## Rb2MgZnSTe2 (Cm)
DFT-LDA results
volume: 31 A^3/atom